First-principles data

According to ωB97X-D3(BJ), gaseous HfCl3(OAc) (name: (acetato)trichlorohafnium) has a shortest Hf-Cl distance (center to ligand) of 2.327 Å, a longest Hf-Cl distance (center to ligand) of 2.340 Å, a shortest Hf-O distance (center to ligand) of 2.144 Å, a longest Hf-O distance (center to ligand) of 2.211 Å, a smallest Cl-Hf-Cl angle of 103 degrees and a largest Cl-Hf-Cl angle of 114 degrees.
According to ωB97X-D3(BJ), gaseous HfCl3(dmp) (name: trichloro(3-dimethylaminopropyl)hafnium) has a shortest Hf-Cl distance (center to ligand) of 2.358 Å, a longest Hf-Cl distance (center to ligand) of 2.377 Å, a Hf-C distance (center to ligand) of 2.223 Å, a Hf-N distance of 2.404 Å, a smallest C-Hf-Cl angle of 92 degrees and a largest C-Hf-Cl angle of 127 degrees.